Computed values

According to r²SCAN with a full core hole, an O atom (neighbours Ga at 1.92 Å (which has 4 O), In at 2.16 Å (4 O), In at 2.37 Å (6 O), Zn at 2.37 Å (4 O); 2.19 Å from the defect) at an O vacancy (charge +2; the missing O was bonded to 1 In and 2 Ga; nearest metals Ga at 1.9 Å, Ga at 2.0 Å, In at 2.6 Å, In at 3.0 Å and Zn at 3.5 Å) in low-density amorphous InGaZnO4 (5.24 g/cm³) (spectral broadening 1 eV, measured ZnO peak used as the energy calibration standard) (remark: not checked against measurements; a learned potential made the glass) has an O K-edge XAS peak cross-section (1st of 2 peaks) of 1.21 Mb and a maximum cross-section σ_max of O K-edge absorption peak 2 of 2 of 0.53 Mb. At the LAK with a full core hole on r²SCAN geometries level, an O atom (neighbours In at 2.05 Å (which has 5 O), In at 2.14 Å (6 O), In at 2.20 Å (6 O)) in amorphous In-Zn-O with In:Zn = 5:1 (quenched sample no. 5, free of defects, convolved with a 1 eV broadening function, energies calibrated on the observed peak of ZnO) (remark: not checked against measurements; a learned potential made the glass) shows an O K-edge XAS peak cross-section (1st of 3 peaks) of 0.86 Mb, a maximum cross-section σ_max of O K-edge absorption peak 2 of 3 of 0.73 Mb and an O K-edge XANES peak cross-section (peak 3 of 3) of 0.57 Mb.